hexagonal Pb₆S₅Se in P-6m2 / DFT-PBEsol / volume per atom: 31.9 Å³ per atom